An atomic Cl adsorbate on the (111)-oriented surface of copper [Fm-3m] (unreconstructed, with the B step (close-packed, with a triangular microfacet), on the vicinal (332) surface with terraces 11.7 Å wide, one Cl per 7.6 Å of step, with Cl at the step, in an fcc hollow, bonded to 2 Cu of the step's edge and 1 Cu of the terrace) was studied in PBEsol (remark: not checked against measurements), where its energy relative to the most stable terrace site equals -0.28 eV.
An atomic F adsorbate on the (110)-oriented surface of molybdenum [Im-3m] (unreconstructed, with the step along [1-11], on the vicinal (5 4 -1) surface with terraces 11.5 Å wide, one F per 8.1 Å of step, with F in the terrace's middle, bonded to 2 Mo of the terrace) was studied in RPBE on rescaled PBEsol geometries (remark: not checked against measurements), where its energy relative to the most stable terrace site equals 0.00 eV.